[r2SCAN] rhombohedral Bi₄Ir₄TeS₃ (space group R3): hole mass (harmonic mean over directions) = 0.353 m_e, median energy of the optical transitions = 2.786 eV
[HSE06] trigonal Mg₂SiS₄ (space group P3̄m1): density = 2.444 g/cm³, mean distance to the nearest neighbour = 2.259 Å, lattice constant a = 7.360 Å, lattice constant c = 5.937 Å, mean distance from the S site to its first shell of neighbours = 2.134 Å
[AM05] CoSnBr6 (space group R-3): calculated band gap = 0.00 eV
[r2SCAN] tetragonal Hf₂SnSrO₆ (space group P4/mmm): energy of formation = -3.18 eV per atom
[r²SCAN+D3(BJ)] orthorhombic carbon ditelluride (space group Cmce): volume = 34.2 Å³ per atom
[MVS] orthorhombic Re₄Ta₃Si (space group Pmmm), with the lattice vectors of V₃Re₄Si: density of states within about 0.2 eV of the Fermi level = 0.404 states/eV per atom
[PBEsol] cubic WTa₃C₄ (space group Pm3̄m): energy of formation = -0.46 eV per atom
[WC] cubic FeCrV₂ (space group Fm3̄m): density of states within about 0.2 eV of the Fermi level = 0.504 states/eV per atom, mean Fermi velocity = 2.812 10⁵ m/s
[r²SCAN+SOC] orthorhombic W₄TaZrHf₂Si₄ (space group Amm2): energy of formation = -0.41 eV per atom
[r²SCAN+D3(BJ)] monoclinic YIn₂BiTe₆ (space group Cm) (remark: doubtful): hole mass (harmonic mean over directions) = 0.380 m_e
[PET-OMAD-S (machine-learned potential)] Al7N2P3As2 (space group R3m) (remark: without LO-TO splitting): top optical phonon = 693 cm⁻¹
[PBEsol] SrY2S3 (space group P-3m1), P3m1 order with 17% unlike pairs: volume = 22.0 Å³ per atom
[SevenNet-0 (machine-learned potential)] tetragonal RhNiRu₄Ta₂ (space group P4/mmm): shear modulus (Hill average) = 38.97 GPa, Young's modulus (Hill average) = 111.2 GPa, elastic constant C11 = 303.8 GPa, elastic constant C12 = 220.9 GPa, elastic constant C13 = 233.9 GPa, elastic constant C33 = 313.1 GPa
[HSE06] monoclinic Au₅K₇Sb₄O₁₆ (space group P2): calculated band gap = 2.18 eV
[PBEsol] Co3P4 (space group Immm): energy of formation = -0.21 eV per atom
[r2SCAN] trigonal PdCr₂Te₆ (space group P3̄1m), at a pressure of 8 GPa: net moment = 0.57 μB per atom